reaction between adsorbed PtF₆ and one hydrogen adatom yielding surface-bound PtF₅ and HF on the Si-terminated (011) face of PtSi (axes chosen so that b < a < c) by optB88-vdW//rev-vdW-DF2 (remark: the same calculation in rev-vdW-DF2 missed its lab check; the path may rise further; only an estimate, as no saddle converged; further bonds break past the saddle) => Ea relative to separately adsorbed reactants 1.08 eV
an extra Bi atom in hydrogenated amorphous silicon carbonitride (SiCN:H) with 39% H, charge 0, mean over cells by r2SCAN (remark: not checked against measurements; the glass is a bond-switching model; charge or spin leaves the guest in some cells; an electronic state is unsure) => migration barrier over 10 Å from the lowest-energy site 2.08 eV
a Ga dangling bond (backed by two As and one O) near the interface of Al2O3 on cation-terminated In0.5Ga0.5As(001), 0.5 Å into the In0.5Ga0.5As from interface 1, the upper cation-terminated (001) face of In0.5Ga0.5As against Al2O3, total charge +1, reaction: Ga-H + H on an anion → bare Ga + H2 by HISS (remark: one path at one site in one model; not checked against measurements) => barrier for the forward reaction 0.91 eV, Ea,rev 0.16 eV, energy difference between final and initial states, E_f − Ei 0.75 eV
the aqueous cleavage of the Si-Ge bond of Si(GeH3)2F-GeH3 (a cluster model of SiGe) by water, 3 further explicit waters, in pure water, associative path by r²SCAN-D4/SMD//B3LYP-D4 (remark: this method missed its lab check) => G(product complex) − G(separated reactants) at 25 °C -57.5 kJ/mol
cyclo[C(O)CCHCHCHCCH2CH2] adsorbed on Rh(211) by rev-vdW-DF2 (remark: this method missed its lab check) => formation energy relative to H₂O(g), CH₄(g) and H₂(g) 7.13 eV
a-Al₂O₃ (7.2 OH/nm²), reaction O-H* + MoO2Cl2 → O-MoO2Cl* + HCl at a full inhibitor layer of butylamine (bound by BuNH2 + OH* → C4H10N* + H2O; 3.6 per nm²), 1.11 nm² cell by HSE06-D3(BJ)//r²SCAN+rVV10 (remark: not checked against measurements; an unconfirmed saddle; one patch of a glass that a learned potential made; the slab has a lower form) => ΔE‡ relative to the separated reactants -0.48 eV, activation barrier relative to the adsorbed state 0.64 eV
cubic TiN (space group Fm3̄m), random distribution of C on the N sublattice, 2.9 per 100 lattice sites, or 6% of the N sites by r²SCAN on PBEsol geometries => approx. Ti share of PDOS(EF) 89 %, approx. N share of PDOS(EF) 11 %, approx. C share of PDOS(EF) 0.0 %
ligand-exchange pathway from TaF₅ + SiH₂Cl₂ to TaHF₄ + SiHCl₂F in the gas phase by ωB97M-V//ωB97X-D3(BJ) (remark: not checked against measurements) => enthalpy of reaction at 298 K 24.9 kJ/mol, free enthalpy of reaction ΔrG at 100 °C and 1 bar 19.4 kJ/mol, free enthalpy of reaction ΔrG at 200 °C and 1 bar 17.7 kJ/mol, free enthalpy of reaction ΔrG at 300 °C and 1 bar 16.0 kJ/mol, free enthalpy of reaction ΔrG at 400 °C and 1 bar 14.3 kJ/mol